- β-Ga2O3 (space group C2/m), defect pair of a N atom occupying an O lattice site and a Ga vacancy defect, with the Ga site 4-coordinated by O (⟨d⟩ = 1.84 Å) and the O site 3-coordinated by Ga (⟨d⟩ = 1.87 Å), net spin moment 1 μ_B at q = +1, 2 μ_B at q = 0, q = +1 metastable: HSE (remark: it has rearranged away from the named sites; the same atoms are lower as another defect; one charge is never the lowest (negative U)) transition level above valence band (+1/0) 2.77 eV, transition level below conduction band (+1/0) 1.44 eV
- Zn4SeS3 (space group P-43m), Ti on Zn's site, an ordered alloy: G₀W₀@r2SCAN + r2SCAN relaxation energies (remark: less sure for a partly filled d or f shell; the host's gap may be too narrow; not converged with the cell's size; not checked against measurements) transition level above valence band (+2/+1) 1.16 eV
- W on Mo's site beside an adatom of H in free-standing monolayer 2H-MoTe2: r2SCAN+rVV10 (remark: the same atoms are lower as another defect; such values missed their lab check) transition level above valence band (+1/0) 0.73 eV, transition level below conduction band (+1/0) 0.44 eV, transition level relative to the vacuum level (+1/0) -4.34 eV, transition level above valence band (0/-1) 1.17 eV, transition level below conduction band (0/-1) 0.01 eV, transition level relative to the vacuum level (0/-1) -3.91 eV
- HfO2 (space group Pca21), C on O's site next to La on Hf's site, in its lowest form at each charge: r²SCAN (remark: not checked against measurements) transition level above valence band (+1/0) 2.29 eV, pressure coefficient of the transition level's height above the valence band (+1/0) 3 meV/GPa, pressure coefficient of the transition level's depth below the conduction band (+1/0) 8 meV/GPa